wurtzite GaN [P6<sub>3</sub>mc], Mn<sub>Ga</sub>, q = -1, 5 unpaired spins by r2SCAN meta-GGA -> radial distance R of the 4 nearest N atoms from Mn 2.06 Å, stretching force constant between manganese and each of its 4 nearest nitrogen atoms 6.3 eV/Å²
wurtzite AlN, Mn<sub>Al</sub>, neutral charge state, spin magnetic moment 4 μ<sub>B</sub> by HSE06 hybrid DFT -> nearest-neighbor Mn–N distance 1.91 Å, Mn–N stretching force constant for the nearest N atom 9.5 eV/Å², d(Mn–N) for the 2nd–4th nearest N atoms 1.98 Å, bond-stretching force constant between manganese and each of its 2nd to 4th closest nitrogen atoms 6.1 eV/Å²